Computed values

According to WC, NiAs-type PtSn has a DOS near EF (about ±0.4 eV) of 0.392 states/eV per atom.

According to DFT (PBEsol), tetragonal TiPt5P (P4/mmm) has a DOS near EF (about ±0.2 eV) of 0.610 states/eV per atom, a G_Hill of 74.53 GPa, a Hill-averaged Young's modulus of 203.3 GPa, a c11 of 329.2 GPa, a c12 of 234.2 GPa and a c13 of 189.2 GPa.

At the r2SCAN meta-GGA level, orthorhombic MgZr3 (Fmmm) shows a DOS near EF (about ±0.4 eV) of 0.947 states/eV per atom.

According to r2SCAN meta-GGA, tetragonal LaOsSi3 (I4mm) (in the unit cell of LaFeSi3) has an average nearest-neighbor distance of 2.479 Å and an average distance from the Os site to its 5 nearest neighbors of 2.340 Å.

At the r2SCAN meta-GGA level, monoclinic YScIn2N4 (P2/m) shows an effective mass of electrons of 0.28 m_0.

According to r2SCAN meta-GGA, rhombohedral CdHg2ZnTe4 (R3m) (remark: without LO-TO splitting) has an ω_max(Γ) of 178 cm^-1.

At the MACE-MPA-0 (machine-learned potential) level, rhombohedral Zr3Mg2 (R-3m) (in the unit cell of Ti3Mg2) (remark: without LO-TO splitting) shows an ω_max(Γ) of 326 cm^-1.

According to rVV10, YFI2 (P63/mmc) has a bulk modulus B0 of 31 GPa.

According to HSE06+D3(BJ), trigonal HfPt3S8 (P-3m1) has a softest optical mode frequency at q = 0 (negative if unstable) of 28.72 cm^-1.

At the TM level, CrFe4 (I4/mmm) (remark: doubtful) shows a net spin moment of 1.62 Bohr magnetons per atom.

At the LAK level, SnGe3RuP4 (P1) (remark: doubtful: it includes the strain energy of another functional's geometry) shows a formation enthalpy of -0.13 eV atom⁻¹.

At the HSEsol level, cubic Mg3Ca (Pm-3m) shows a computed band gap Eg of 0.00 eV.

According to DFT-LDA, monoclinic MgCd2Cl6 (C2/m) has a cell volume per atom of 22.6 Å3/atom.

According to HSEsol, GaAlB3N5 (R3m) (+1.5% biaxial strain in the (0001) plane) has a computed band gap Eg of 3.83 eV.

According to HSE06 hybrid DFT, rhombohedral Cd2Ga2O5 (R3m) has a cell volume per atom of 12.5 Å3/atom.

At the HSE06 hybrid DFT level, trigonal NiIr2 (P-3m1) shows a computed band gap Eg of 0.00 eV.

At the HSE06 hybrid DFT level, cubic RbCsO (F-43m) shows a computed band gap Eg of 2.69 eV.

According to mBEEF, trigonal HfZrTiMnAl3 (P3m1) (remark: doubtful) has a cell volume per atom of 17.3 Å3/atom.

According to r2SCAN meta-GGA, monoclinic Y5LaN6 (C2/m) has an average distance from the La site to its 6 nearest neighbors of 2.554 Å.

At the LDA (VWN) level, B20 nickel monosilicide ((001)-plane biaxial strain: -3%) shows a DOS near EF (about ±0.2 eV) of 0.283 states/eV per atom.

At the PET-OMAD-S (machine-learned potential) level, trigonal In5AlN6 (P3m1) shows a formation enthalpy of -0.20 eV atom⁻¹.

According to DFT (PBEsol), Sr3CaBr8 (I4/mmm) (+3% uniaxial strain along [001]) has a computed direct band gap of 3.960 eV.

According to DFT (PBEsol), hexagonal ScCd2 (P6/mmm) (in the unit cell of ScZn2) (remark: without LO-TO splitting) has an ω_max(Γ) of 289 cm^-1.

At the r2SCAN meta-GGA level, cubic NaLi3HfS4 (P-43m) shows a static dielectric constant of 5.8.